First-principles data

1. CrCl2 (C2/m): r2SCAN+rVV10 formation energy -1.45 eV/atom [experiment: CrCl2 (orthorhombic, Pnnm): formation enthalpy = -395.4 kJ/mol (298 K)]
2. tetragonal ordered Ba0.5Sr0.5Cu2O2 (I-4m2, tetragonal): an optimally tuned hybrid (PBE-based, with a spin-orbit correction) calculated difference between the minimum direct gap and the fundamental gap with the optimally tuned hybrid functional 0.07 eV